H-substituted SnO$_2$ (P42/mnm, 1.56% of the O sublattice, dopant concentration 8.6×10²⁰ cm⁻³) (non-SOC calculation, ordered array of neutral impurities, host at its undoped r2SCAN lattice constants) was studied in TASK on r²SCAN geometries (remark: the same calculation in HSE06 missed its lab check; the Fermi level is uncertain), where its height of the Fermi level above the valence band top equals 3.667 eV and its upward shift of the absorption onset energy equals 1.180 eV.
CO2 adsorbed on bare monoclinic HfO2(-111) (coverage 0.76 per nm², intact) was studied in r²SCAN+rVV10, where its adsorption energy (negative if bound) equals -1.44 eV.